First-principles data

Q: What does MS1 give for RuCuP (F-43m)?
A: The formation enthalpy is -0.15 eV per atom.